When an ordered alloy formed by replacing 1 out of every 16 Mo atoms with Pb in Mo (Im-3m) (neutral Mo15Pb supercell, space group Pm-3m, uniaxial tension along [100], transverse stresses relaxed) is calculated with r2SCAN, the ε_trans along [010] at ε_axial = +15% is -4.7 % and the ε_trans along [010] at ε_axial = +17.5% is -5.7 %.
When ZrO2 (P4_2/nmc) (tetragonal cell, [110] tension, otherwise stress-free) is calculated with r2SCAN (remark: past the first instability in r2SCAN), the transverse strain perpendicular to the loading direction and to [001] at 50% tensile strain is -10.6 %, the transverse strain perpendicular to the loading direction and to [001] at 52.5% tensile strain is -11.1 % and the transverse strain perpendicular to the loading direction and to [001] at 55% tensile strain is -12.5 %.
We ran r2SCAN on Ru (P6_3/mmc) (stretched along [2-1-13], otherwise unconstrained) (remark: past the first instability in r2SCAN) and found that its transverse strain perpendicular to the loading direction and to [01-10] at 7.5% tensile strain is -2.3 %, its transverse strain perpendicular to the loading direction and to [01-10] at 8.8% tensile strain is -2.8 %, its transverse strain perpendicular to the loading direction and to [01-10] at 10% tensile strain is -3.4 %, its transverse strain perpendicular to the loading direction and to [01-10] at 11.1% tensile strain is -4.0 %, its transverse strain perpendicular to the loading direction and to [01-10] at 12.5% tensile strain is -4.8 % and its transverse strain perpendicular to the loading direction and to [01-10] at 15% tensile strain is -6.8 %.
We ran r2SCAN on an ordered alloy formed by replacing 1 out of every 16 W atoms with Pt in W (Im-3m) (neutral W15Pt supercell, space group Pm-3m, uniaxial tension along [100], transverse stresses relaxed) and found that its ε_trans along [010] at ε_axial = +1% is -0.3 %, its ε_trans along [010] at ε_axial = +2.5% is -0.8 %, its ε_trans along [010] at ε_axial = +5% is -1.5 %, its ε_trans along [010] at ε_axial = +7.5% is -2.3 %, its ε_trans along [010] at ε_axial = +10% is -3.2 % and its ε_trans along [010] at ε_axial = +12.5% is -4.1 %.
When NiAl (Pm-3m) (under a constant hydrostatic tension of 2 GPa, in tension along [100], other stresses relaxed, stress and strain counted from the hydrostatic state) is calculated with r2SCAN, the ε_trans along [010] at ε_axial = +1% is -0.4 %, the ε_trans along [010] at ε_axial = +2.5% is -1.0 %, the ε_trans along [010] at ε_axial = +5% is -1.9 %, the ε_trans along [010] at ε_axial = +7.5% is -2.8 %, the ε_trans along [010] at ε_axial = +10% is -3.7 % and the ε_trans along [010] at ε_axial = +12.5% is -4.6 %.
When Pd2Al3 (P-3m1) (D5₁₃ structure, uniaxial tension along [10-10], all other stress components relaxed) is calculated with r2SCAN, the transverse strain perpendicular to the loading direction and to [-12-10] at 15% tensile strain is -1.6 %, the transverse strain perpendicular to the loading direction and to [-12-10] at 17.5% tensile strain is -1.6 %, the transverse strain perpendicular to the loading direction and to [-12-10] at 20% tensile strain is -1.6 %, the transverse strain perpendicular to the loading direction and to [-12-10] at 22.5% tensile strain is -1.5 % and the transverse strain perpendicular to the loading direction and to [-12-10] at 25% tensile strain is -1.5 %.
We ran r2SCAN on NbAl3 (I4/mmm) (D022 structure, in compression along [001], other stresses relaxed) and found that its transverse strain along [100] at 0.8% compressive strain is 0.1 %, its transverse strain along [100] at 2% compressive strain is 0.3 %, its transverse strain along [100] at 4% compressive strain is 0.7 %, its transverse strain along [100] at 6% compressive strain is 1.1 %, its transverse strain along [100] at 8% compressive strain is 1.6 % and its transverse strain along [100] at 10% compressive strain is 2.3 %.
When an ordered alloy formed by replacing 1 out of every 16 Cu atoms with S in Cu (Fm-3m) (neutral Cu15S cell of space group Im-3m, uniaxial tension along [110], other stress components relaxed) is calculated with r2SCAN, the ε_trans along [001] at ε_axial = +10% is -10.0 %.
We ran r²SCAN+rVV10 on P (Cmce) (black-phosphorus-type structure, axes a < c < b, in tension along [001], other stresses relaxed) and found that its ε_trans along [100] at ε_axial = +30% is -2.3 % and its ε_trans along [100] at ε_axial = +32.5% is -2.3 %.
When ZrB2 (P6/mmm) (AlB2 structure, under uniaxial tensile stress along [0001]) is calculated with r2SCAN, the transverse strain perpendicular to the loading direction and to [2-1-10] at 15% tensile strain is -2.2 %, the transverse strain perpendicular to the loading direction and to [2-1-10] at 17.5% tensile strain is -2.4 %, the transverse strain perpendicular to the loading direction and to [2-1-10] at 20% tensile strain is -2.6 %, the transverse strain perpendicular to the loading direction and to [2-1-10] at 22.5% tensile strain is -2.8 %, the transverse strain perpendicular to the loading direction and to [2-1-10] at 25% tensile strain is -3.0 % and the transverse strain perpendicular to the loading direction and to [2-1-10] at 27.5% tensile strain is -3.2 %.
We ran r2SCAN on Al3Sc (Pm-3m) (L12 phase, under P = 4 GPa, tensile loading along [111], remaining stress components relaxed, stress and strain referred to the hydrostatically compressed state) (remark: past the first instability in r2SCAN) and found that its ε_trans along [1-10] at ε_axial = +32.5% is -2.1 %.
We ran r2SCAN on TaAl3 (I4/mmm) (D0₂₂ type, tensile loading along [001] superimposed on 8 GPa hydrostatic pressure held fixed, remaining stresses relaxed, stress and strain referred to the pressurized reference state) and found that its transverse strain perpendicular to the loading direction and to [100] at 15% tensile strain is -1.7 %.
We ran r2SCAN on HfN (Fm-3m) (stretched along [111], otherwise unconstrained) and found that its ε_trans along [1-10] at ε_axial = +15% is -3.3 % and its ε_trans along [1-10] at ε_axial = +17.5% is -3.6 %.
We ran r2SCAN on LiTaO3 (R3c) (LiNbO3 structure, under uniaxial tensile stress along [10-11]) (remark: past the first instability in r2SCAN) and found that its ε_trans along [-12-10] at ε_axial = +10% is -1.7 %.
We ran r2SCAN on Pd (Fm-3m) (stretched along [100], otherwise unconstrained) (remark: a lower, probably false magnetic state was set aside) and found that its transverse strain perpendicular to the loading direction and to [010] at 1% tensile strain is -0.4 %, its transverse strain perpendicular to the loading direction and to [010] at 2.5% tensile strain is -1.0 % and its transverse strain perpendicular to the loading direction and to [010] at 5% tensile strain is -2.0 %.
When CoAl (Pm-3m) (under a constant hydrostatic pressure of 4 GPa, in tension along [100], other stresses relaxed, stress and strain counted from the hydrostatic state) is calculated with r2SCAN (remark: run without spin, though a magnetic state lies lower at the highest stress), the ε_trans along [010] at ε_axial = +1% is -0.3 %, the ε_trans along [010] at ε_axial = +2.5% is -0.7 %, the ε_trans along [010] at ε_axial = +5% is -1.4 %, the ε_trans along [010] at ε_axial = +7.5% is -2.2 %, the ε_trans along [010] at ε_axial = +10% is -2.9 % and the ε_trans along [010] at ε_axial = +12.5% is -3.6 %.
We ran r2SCAN on ZnTe (F-43m) (stretched along [110], otherwise unconstrained) and found that its ε_trans along [001] at ε_axial = +30% is -19.4 % and its ε_trans along [001] at ε_axial = +32.5% is -21.0 %.
When ZnO (P6_3mc) (wurtzite-type, uniaxial tension along [2-1-10] superimposed on a constant 4 GPa hydrostatic pressure, other stresses relaxed, stress and strain excluding the hydrostatic preload) is calculated with r2SCAN, the transverse strain perpendicular to the loading direction and to [0001] at 1% tensile strain is -0.5 %, the transverse strain perpendicular to the loading direction and to [0001] at 2.5% tensile strain is -1.3 %, the transverse strain perpendicular to the loading direction and to [0001] at 5% tensile strain is -2.6 %, the transverse strain perpendicular to the loading direction and to [0001] at 7.5% tensile strain is -4.1 %, the transverse strain perpendicular to the loading direction and to [0001] at 10% tensile strain is -5.6 % and the transverse strain perpendicular to the loading direction and to [0001] at 12.5% tensile strain is -7.2 %.
When AlAs (F-43m) ([100] tensile test at a constant confining pressure of 8 GPa, other stresses relaxed, stress and strain measured from the hydrostatically compressed state) is calculated with r2SCAN, the transverse strain perpendicular to the loading direction and to [010] at 15% tensile strain is -4.6 %, the transverse strain perpendicular to the loading direction and to [010] at 17.5% tensile strain is -5.1 % and the transverse strain perpendicular to the loading direction and to [010] at 20% tensile strain is -5.6 %.
When MgAl2O4 (Fd-3m) (spinel structure, uniaxial tension along [110], other stresses relaxed) is calculated with r2SCAN, the transverse strain perpendicular to the loading direction and to [001] at 15% tensile strain is 1.2 %.
When Co (P6_3/mmc) (stretched along [2-1-13], otherwise unconstrained) is calculated with PBEsol (remark: past the first instability in PBEsol), the ε_trans along [01-10] at ε_axial = +8.8% is -0.8 %, the ε_trans along [01-10] at ε_axial = +10% is -0.7 %, the ε_trans along [01-10] at ε_axial = +10.6% is -0.6 %, the ε_trans along [01-10] at ε_axial = +11.2% is -0.5 %, the ε_trans along [01-10] at ε_axial = +11.9% is -0.3 % and the ε_trans along [01-10] at ε_axial = +12.5% is 0.0 %.
When Si2N2O (Cmc21) (sinoite structure, axes c < b < a, in tension along [100], other stresses relaxed) is calculated with r2SCAN, the transverse strain perpendicular to the loading direction and to [010] at 15% tensile strain is -2.2 %, the transverse strain perpendicular to the loading direction and to [010] at 17.5% tensile strain is -2.5 %, the transverse strain perpendicular to the loading direction and to [010] at 20% tensile strain is -2.8 %, the transverse strain perpendicular to the loading direction and to [010] at 22.5% tensile strain is -3.0 %, the transverse strain perpendicular to the loading direction and to [010] at 25% tensile strain is -3.3 % and the transverse strain perpendicular to the loading direction and to [010] at 27.5% tensile strain is -3.5 %.
When AlSb (F-43m) (stretched along [100], otherwise unconstrained) is calculated with r2SCAN, the ε_trans along [010] at ε_axial = +30% is -5.6 %, the ε_trans along [010] at ε_axial = +32.5% is -6.5 %, the ε_trans along [010] at ε_axial = +33.8% is -6.8 % and the ε_trans along [010] at ε_axial = +35% is -7.8 %.
We ran r2SCAN on PtAl2 (Fm-3m) (fluorite-type structure, in compression along [100], other stresses relaxed) (remark: past the first instability in r2SCAN) and found that its ε_trans (⊥ load, ⊥ [010]) at ε_axial = −24% is 9.7 %, its ε_trans (⊥ load, ⊥ [010]) at ε_axial = −26% is 10.4 %, its ε_trans (⊥ load, ⊥ [010]) at ε_axial = −28% is 11.2 % and its ε_trans (⊥ load, ⊥ [010]) at ε_axial = −30% is 12.1 %.
We ran r2SCAN on Nb (Im-3m) (stretched along [111], otherwise unconstrained) and found that its ε_trans along [1-10] at ε_axial = +1% is -0.5 %, its ε_trans along [1-10] at ε_axial = +2.5% is -1.1 %, its ε_trans along [1-10] at ε_axial = +3.8% is -1.7 %, its ε_trans along [1-10] at ε_axial = +4.4% is -1.9 %, its ε_trans along [1-10] at ε_axial = +5% is -2.2 % and its ε_trans along [1-10] at ε_axial = +7.5% is -3.2 %.
We ran r2SCAN on RhSi (P2_13) (B20 structure, uniaxial tension along [111]) and found that its ε_trans along [2-1-1] at ε_axial = +1% is -0.3 %, its ε_trans along [2-1-1] at ε_axial = +2.5% is -0.8 %, its ε_trans along [2-1-1] at ε_axial = +5% is -1.5 %, its ε_trans along [2-1-1] at ε_axial = +7.5% is -2.2 %, its ε_trans along [2-1-1] at ε_axial = +10% is -2.9 % and its ε_trans along [2-1-1] at ε_axial = +12.5% is -3.4 %.
We ran r2SCAN on GaSb (F-43m) (under [110] uniaxial compressive stress) and found that its ε_trans (⊥ load, ⊥ [001]) at ε_axial = −0.8% is 0.0 %, its ε_trans (⊥ load, ⊥ [001]) at ε_axial = −2% is 0.0 %, its ε_trans (⊥ load, ⊥ [001]) at ε_axial = −4% is 0.1 %, its ε_trans (⊥ load, ⊥ [001]) at ε_axial = −6% is 0.2 %, its ε_trans (⊥ load, ⊥ [001]) at ε_axial = −8% is 0.4 % and its ε_trans (⊥ load, ⊥ [001]) at ε_axial = −10% is 0.5 %.
We ran r2SCAN on PtSi (Pnma) (MnP prototype, b < a < c setting, [100] tensile loading, other stresses relaxed to zero) (remark: in r2SCAN the structure is unstable, or nearly so, even before it's strained) and found that its transverse strain perpendicular to the loading direction and to [010] at 12.5% tensile strain is -1.7 %, its transverse strain perpendicular to the loading direction and to [010] at 13.8% tensile strain is -1.7 % and its transverse strain perpendicular to the loading direction and to [010] at 15% tensile strain is -1.9 %.
We ran r2SCAN on Pd2Si (P-62m) (Fe2P structure, under uniaxial tensile stress along [10-10]) and found that its transverse strain perpendicular to the loading direction and to [-12-10] at 1% tensile strain is -0.5 % and its transverse strain perpendicular to the loading direction and to [-12-10] at 2.5% tensile strain is -1.4 %.
When Ni3Al (Pm-3m) (L12 structure, in tension along [100], other stresses relaxed) is calculated with PBEsol (remark: past the first instability in PBEsol), the ε_trans along [010] at ε_axial = +27.5% is -5.6 %, the ε_trans along [010] at ε_axial = +30% is -5.7 %, the ε_trans along [010] at ε_axial = +32.5% is -5.9 %, the ε_trans along [010] at ε_axial = +35% is -6.1 %, the ε_trans along [010] at ε_axial = +37.5% is -6.3 % and the ε_trans along [010] at ε_axial = +40% is -6.4 %.
We ran r2SCAN on CaO (Fm-3m) (stretched along [110], otherwise unconstrained) and found that its ε_trans along [001] at ε_axial = +1% is -0.2 %, its ε_trans along [001] at ε_axial = +2.5% is -0.5 %, its ε_trans along [001] at ε_axial = +5% is -1.1 %, its ε_trans along [001] at ε_axial = +7.5% is -1.7 %, its ε_trans along [001] at ε_axial = +10% is -2.3 % and its ε_trans along [001] at ε_axial = +12.5% is -2.9 %.
We ran r2SCAN on NbN (Fm-3m) (in tension along [210], other stresses relaxed) (remark: in r2SCAN the structure is unstable, or nearly so, even before it's strained) and found that its transverse strain perpendicular to the loading direction and to [001] at 6.9% tensile strain is -3.8 % and its transverse strain perpendicular to the loading direction and to [001] at 7.5% tensile strain is -4.6 %.